compound  space group  system  method  remark  result
isolated Cr⁰–Ga⁰ atom pair  -  state: lowest found, energy reference: free atoms  scalar-relativistic PBE0  not checked against measurements  interaction energy (0.25 Å apart) 7989.6 eV; interaction energy (0.3 Å apart) 5178.8 eV; interaction energy (0.35 Å apart) 3550.1 eV; interaction energy (0.4 Å apart) 2502.1 eV; interaction energy (0.45 Å apart) 1726.9 eV; interaction energy (0.5 Å apart) 1217.2 eV
3C-SiC  No. 216  vacancy–H complex (V_Si–Hᵢ), 3C polytype, charge -1, spin 1, about C3v symmetry, nucleus: C with 3 Si at 1.83 Å, with the most spin, mean of 3 alike  DD-PBE0 on HSE06 geometries  -  isotropic ¹³C hyperfine coupling a 56.5 MHz; axial ¹³C hyperfine coupling b (A∥ = a + 2b) 22.6 MHz; net spin on the atom (in its Voronoi cell) 0.507 electrons